First-principles data

We ran r2SCAN on Ca2YB2N4Cl (space group P-3m1) and found that its magnetic moment is 0.00 μB per atom.